Calculated properties

A neutral Ca-site vacancy (V_Ca) (site 2 of 2) in SrCa2YPt [No. 123] (30-atom cell) was studied in r²SCAN, where its mean outward relaxation of the nearest neighbours around the defect equals -0.331 Å and its maximum host-atom displacement equals 1.870 Å. A neutral Au-site vacancy (V_Au) in Sr2AuIn3 [No. 8] (24-atom cell) was studied in r²SCAN, where its mean outward relaxation of the nearest neighbours around the defect equals 0.076 Å and its maximum host-atom displacement equals 0.163 Å.